[r2SCAN] BaMgCdTe3 (132) surface in Cmcm, orthorhombic: γ_surf = 0.32 J/m2
[r2SCAN] Mo3As (211) surface in Pm-3n, cubic: γ_surf = 1.90 J/m2
[r2SCAN] Sc3ThHfCN4 (100) surface in C2/m, monoclinic: γ_surf = 0.67 J/m2
[r2SCAN] Pd2Cu8AgAu13 (001) surface in Cmmm, orthorhombic: γ_surf = 0.95 J/m2